Simulation summary

| formula | symmetry | theory | result |
|---|---|---|---|
| MoPd₁₂Sn₃ | P4/mmm | r²SCAN | average Mo Bader charge 1.04 e; average Pd Bader charge -0.30 e; average Sn Bader charge 0.84 e |
| Sr₂YCu₂NbO₈ | P4/mmm | r²SCAN | average Sr Bader charge 1.64 e; average Y Bader charge 2.23 e; average Cu Bader charge 1.09 e; average Nb Bader charge 2.88 e; average O Bader charge -1.32 e |
| LaVNiP₂ | I4̄m2 | r²SCAN | average La Bader charge 1.55 e; average V Bader charge 1.11 e; average Ni Bader charge -0.07 e; average P Bader charge -1.29 e |
| La₅YMg₂ | I4/mmm | r²SCAN | average La Bader charge 0.22 e; average Y Bader charge -0.06 e; average Mg Bader charge -0.53 e |
| K2YSbSe4 | P2/m | r2SCAN+rVV10 | average K Bader charge 0.79 e; average Y Bader charge 1.97 e; average Sb Bader charge 1.10 e; average Se Bader charge -1.16 e |
| YSc₅Cu₆ | Immm | r²SCAN | average Y Bader charge 1.49 e; average Sc Bader charge 1.48 e; average Cu Bader charge -1.49 e |
| HfPdZn | Cmcm | r²SCAN | average Hf Bader charge 1.68 e; average Pd Bader charge -1.55 e; average Zn Bader charge -0.14 e |
| Cs₂LiMnCl₆ | C2/m | r2SCAN+U+rVV10 | average Cs Bader charge 0.88 e; average Li Bader charge 0.91 e; average Mn Bader charge 1.60 e; average Cl Bader charge -0.71 e |
| ordered TaPtGa₀.₅Al₀.₅ | Pm | r²SCAN | average Ta Bader charge 1.59 e; average Pt Bader charge -2.68 e; average Ga Bader charge 0.29 e; average Al Bader charge 1.89 e |
| K₃Mg₂F₇ | I4/mmm | r²SCAN | average K Bader charge 0.89 e; average Mg Bader charge 1.79 e; average F Bader charge -0.89 e |
| potassium closo-dodecaborate | Fm3̄ | r²SCAN | average K Bader charge 0.89 e; average B Bader charge 0.50 e; average H Bader charge -0.65 e |
| C₂₄H₄₀N₂Si₂ | P1̄ | r2SCAN+rVV10 | average N Bader charge -1.30 e; average H Bader charge 0.02 e; average Si Bader charge 2.89 e; average C Bader charge -0.16 e |
| KOs(PO₄)₂ | R3̄ | r²SCAN | average K Bader charge 0.91 e; average Os Bader charge 2.54 e; average P Bader charge 3.87 e; average O Bader charge -1.40 e |
| Ta₃Ru₄ | Pnma | r²SCAN | average Ta Bader charge 1.32 e; average Ru Bader charge -0.99 e |
| Y₆SnP₂Se₃ | C2/m | r²SCAN | average Y Bader charge 1.77 e; average Sn Bader charge -1.94 e; average P Bader charge -2.04 e; average Se Bader charge -1.52 e |
| Cs₂Na₂PuS₄ | C2/m | r2SCAN+rVV10 | average Cs Bader charge 0.79 e; average Na Bader charge 0.81 e; average Pu Bader charge 1.98 e; average S Bader charge -1.30 e |
| MgAu₅Sb | P4/mmm | r²SCAN | average Mg Bader charge 1.66 e; average Au Bader charge -0.45 e; average Sb Bader charge 0.58 e |
| Ni(H₂PO₂)₂·6H₂O | C2/c | r2SCAN+rVV10 | average Ni Bader charge 1.41 e; average H Bader charge 0.34 e; average P Bader charge 3.43 e; average O Bader charge -1.37 e |
| SrLa₂Sn₂ | P4/mbm | r²SCAN | average La Bader charge 1.16 e; average Sn Bader charge -1.64 e |
| TaSeS | R3m | r2SCAN+rVV10 | average Ta Bader charge 1.75 e; average Se Bader charge -0.78 e; average S Bader charge -0.97 e |
| Tl₂CdSnTe₄ | I4̄2m | r2SCAN+rVV10 | average Tl Bader charge 0.49 e; average Cd Bader charge 0.59 e; average Sn Bader charge 0.79 e; average Te Bader charge -0.59 e |
| MgNi4Zn5 | P4/mmm | r²SCAN | average Mg Bader charge 1.52 e; average Ni Bader charge -0.26 e; average Zn Bader charge -0.10 e |
| KPH₄ | Cmcm | r²SCAN | average K Bader charge 0.84 e; average P Bader charge 0.31 e; average H Bader charge -0.29 e |
| Na₄U₃RuN₈ | R3̄m | r²SCAN | average Na Bader charge 0.85 e; average U Bader charge 2.45 e; average Ru Bader charge 0.92 e; average N Bader charge -1.46 e |
| Ca₂Ir₅Ga₄ | Fmmm | r²SCAN | average Ca Bader charge 1.47 e; average Ir Bader charge -0.98 e; average Ga Bader charge 0.49 e |
| CoTeO3 | Pnma | r2SCAN+U | average Co Bader charge 1.42 e; average Te Bader charge 2.36 e; average O Bader charge -1.26 e |
| Ca₅CuAu₂ | Pbam | r²SCAN | average Ca Bader charge 1.29 e; average Cu Bader charge -2.19 e; average Au Bader charge -2.12 e |
| NdRuGe | P4/nmm | r²SCAN | average Nd Bader charge 1.36 e; average Ru Bader charge -0.70 e; average Ge Bader charge -0.65 e |
| Ba₂AuSnSe₅ | Cmc2₁ | r2SCAN+rVV10 | average Ba Bader charge 1.44 e; average Au Bader charge -0.04 e; average Sn Bader charge 1.34 e; average Se Bader charge -0.84 e |
| Zr₃Au₄Al₂ | C2/m | r²SCAN | average Zr Bader charge 1.46 e; average Au Bader charge -1.77 e; average Al Bader charge 1.37 e |
| Sc₄C₂SbTe | P6̄m2 | r²SCAN | average Sc Bader charge 1.67 e; average C Bader charge -2.24 e; average Sb Bader charge -1.09 e; average Te Bader charge -1.10 e |
| Ca2NiCoN2 | P42/mnm | r²SCAN | average Ca Bader charge 1.43 e; average Ni Bader charge 0.08 e; average Co Bader charge 0.16 e; average N Bader charge -1.55 e |